the reactant complex of the gas-phase oxygen transfer IrCp + N2O → IrOCp + N2, triplet
functional: ωB97X-D3(BJ)
N-O distance (bond that the reaction breaks): 1.21 Å
N-O Mayer bond order (bond that the reaction breaks): 1.68
Ir-O distance (bond that the reaction forms): 4.10 Å
Ir-O Mayer bond order (bond that the reaction forms): 0.08

product complex of the gas-phase oxygen transfer Ir(CH2CHCH2)(CO)2 + N2O → IrO(CH2CHCH2)(CO)2 + N2, singlet
functional: ωB97X-D3(BJ)
remark: spin-contaminated
N-O distance (bond that the reaction breaks): 3.46 Å
N-O Mayer bond order (bond that the reaction breaks): 0.00
Ir-O distance (bond that the reaction forms): 2.01 Å
Ir-O Mayer bond order (bond that the reaction forms): 0.82